Relaxed structures from a DFT study of one impact of a neutral 25 eV Ar atom on hydroxylated monoclinic HfO2(-111), with 2.3 terminal OH and 2.3 bridging OH per nm², after 4.6 exchanges per nm² of OH for F; incident along the normal, aimed at a point 0.1 Å from the highest Hf atom, on a line that passes 1.88 Å from F 0.6 Å above the top and 0.10 Å from Hf 0.4 Å below the top

They can include metastable forms, forms that only their symmetry keeps from distorting, and reference structures, such as a clean host or a free molecule. Many lattices were held, and may come from another functional. Learned potentials proposed many of the starting structures, and made any amorphous part.

A slab after an impact (6 F, 6 H, 48 Hf and 96 O atoms), relaxed in r2SCAN with the first 39 atoms held:
156
Lattice="11.8704 0 0 -4.9449 11.0328 0 0 0 27.5" pbc="T T F"
H 5.751 0.775 2.004
H 0.148 4.439 2
H 6.411 8.122 2.001
O 6.536 0.742 2.556
O 0.933 4.409 2.553
O 7.196 8.091 2.554
H 7.313 2.317 2.789
H 1.708 5.995 2.787
H -3.897 9.674 2.787
O 7.827 3.063 3.194
O 2.221 6.74 3.193
O -3.384 10.418 3.194
O 10.59 0.437 3.717
O 4.985 4.115 3.717
O -0.62 7.793 3.717
O 4.18 0.523 3.891
O -1.425 4.201 3.891
O 4.84 7.878 3.891
O 1.743 1.992 4.309
Hf 9.5 2.307 4.263
O 8.008 5.67 4.308
Hf 3.895 5.984 4.263
O 2.403 9.348 4.307
Hf -1.71 9.662 4.263
Hf 6.26 0.164 4.485
O 8.253 0.694 4.528
Hf 3.756 2.563 4.468
Hf 0.655 3.841 4.484
O 2.648 4.372 4.528
Hf -1.849 6.241 4.467
Hf 6.92 7.519 4.484
O -2.957 8.05 4.527
Hf 4.416 9.918 4.467
Hf 0.508 0.409 4.787
Hf 6.774 4.087 4.787
Hf 1.168 7.764 4.787
O 5.817 2.115 5.188
O 0.213 5.793 5.187
O 6.478 9.47 5.187
O -0.558 2.246 5.381
O 5.706 5.923 5.383
O 0.103 9.6 5.385
O 8.51 3.206 5.735
O 2.909 6.884 5.739
O -2.699 10.554 5.739
O 3.717 2.802 6.439
O -1.891 6.485 6.437
O 4.37 10.153 6.434
O 6.63 0.161 6.814
O 1.026 3.844 6.818
O 7.288 7.515 6.81
O 0.205 0.302 6.955
O 6.474 3.977 6.957
O 0.868 7.657 6.956
Hf 5.49 1.984 7.31
Hf -0.116 5.666 7.309
Hf 6.155 9.338 7.305
O 4.213 0.403 7.54
O -1.393 4.083 7.529
O 4.875 7.758 7.547
Hf -0.261 2.296 7.577
Hf 6.004 5.972 7.578
Hf 0.397 9.65 7.583
O 9.644 1.673 7.751
Hf 8.526 3.502 7.753
O 4.04 5.352 7.765
Hf 2.92 7.18 7.757
O -1.563 9.026 7.77
Hf -2.687 10.852 7.761
Hf 8.385 0.101 8.007
Hf 2.78 3.781 8.016
Hf -2.83 7.461 8.017
O 1.783 1.805 8.349
O 8.045 5.486 8.345
O 2.438 9.163 8.352
O 7.245 1.96 8.547
O 1.638 5.646 8.546
O -3.97 9.315 8.539
O 4.49 2.85 8.896
O -1.122 6.531 8.889
O 5.151 10.212 8.877
O -0.254 2.665 9.598
O 6.011 6.33 9.606
O 0.412 10.027 9.612
O 8.885 3.574 9.956
O 3.282 7.252 9.973
O -2.326 10.911 9.964
O 8.066 0.032 10.148
O 2.455 3.718 10.147
O -3.15 7.393 10.157
Hf 1.467 1.735 10.468
Hf 7.728 5.407 10.469
Hf 2.116 9.095 10.48
O 0.192 0.158 10.629
O 6.454 3.825 10.635
O 0.847 7.516 10.626
Hf 7.583 2.032 10.748
Hf 1.968 5.717 10.756
Hf -3.635 9.392 10.782
Hf 4.504 3.217 10.911
Hf -1.103 6.917 10.904
Hf 5.171 10.592 10.886
O 5.658 1.415 11.03
O 0.041 5.112 11.005
O 6.296 8.768 10.993
Hf -1.246 3.534 11.186
Hf 5.017 7.194 11.187
Hf -0.595 10.884 11.199
O 9.633 1.559 11.508
O 4.008 5.21 11.539
O -1.586 8.912 11.54
O 3.219 1.686 11.682
O -2.385 5.367 11.707
O 3.883 9.047 11.732
O 0.495 2.619 12.054
O 6.716 6.221 12.066
O 1.123 9.914 12.084
O 7.679 2.563 12.742
O 2.045 6.233 12.762
O -3.585 9.862 12.773
O 5.577 10.694 13.003
O 4.871 3.295 13.093
O -0.711 7.004 13.051
O 10.297 3.448 13.316
O 4.674 7.105 13.316
O -0.912 10.801 13.337
Hf 9.395 1.457 13.65
Hf 3.768 5.138 13.658
O -3.152 7.257 13.73
Hf -1.855 8.816 13.664
O 3.125 10.95 13.733
O 2.491 3.582 13.911
Hf -1.96 5.462 13.947
Hf 4.308 9.137 13.908
Hf 3.617 1.744 14.02
Hf 0.514 2.967 14.001
Hf 6.772 6.63 14.001
Hf 1.175 10.338 14.022
O 1.659 1.145 14.233
Hf 6.621 3.232 14.267
Hf 0.973 6.916 14.302
Hf -4.683 10.593 14.32
O 7.995 4.872 14.38
O 2.41 8.578 14.419
O 5.751 1.317 14.541
O 0.133 4.974 14.499
O 6.373 8.591 14.481
O 11.139 1.453 14.731
O 5.528 5.059 14.738
O -0.06 8.767 14.724
F 8.275 2.303 15.244
F 2.652 6 15.256
F -2.994 9.648 15.257
F 4.937 10.276 15.504
F -1.608 6.416 15.66
F 3.639 2.123 15.916
